grain-boundary Al in fcc Cu (Σ19 symmetric tilt, (331) plane, [1-10] axis), replacing copper 3.3 Å from the grain-boundary plane, one solute atom for every 1.11 nm² / DFT-r2SCAN (remark: this method missed its lab check) / E_seg vs. substitutional solute in bulk Cu (E_seg < 0: segregation favored): 0.01 eV